compound  space group  theory  excess enthalpy over a mechanical mixture of Pmn21 Sn2SSe3 and Pmn21 Ge2SSe3 [meV atom⁻¹]
Sn3GeS2Se6  Pm, no. 6  rev-vdW-DF2  10.22